[DFT-HSE06] BaSrMgSb2 (Cmc21): atomic volume = 35.9 Å³/atom
[DFT-r2SCAN] Li3ReO4 (I-42m, #121), at 5 GPa: calculated lowest direct bandgap = 0.815 eV
[PBEsol+SOC] Cs2SrH4 (I4/mmm, #139) (remark: without LO-TO splitting): highest Γ-point phonon frequency = 1099 1/cm
[DFT-HSE06] trichromium silicide (Pm-3n, #223), ε_biax = -3% in the (111) plane, all other strains zero (remark: without LO-TO splitting): highest Γ-point phonon frequency = 491 1/cm
[HLE16] MgBeSe2 (P-4m2, #115): calculated energy gap = 3.91 eV
[DFT-PBEsol] TaNb3C2N2 (P3m1, #156): lowest optical phonon frequency at Γ (imaginary shown as negative) = 100.7 1/cm, phonon-limited in-plane resistivity ρ_ab at 300 K = 19.79 μΩ-cm, phonon resistivity ρ_ph parallel to c at T = 300 K = 54.03 μΩ-cm, electron-phonon coupling constant λ = 0.431, mean free path of electrons at 300 K = 4.997 nm
[DFT (LDA)] Sr2AgAuPd2Si4 (C222, #21): density of electronic states g(E) within roughly 0.2 eV on either side of the Fermi level = 0.416 states/eV per atom
[DFT-r2SCAN] ZnGa2 (Fm-3m, #225): formation energy from the elements = 0.04 eV/atom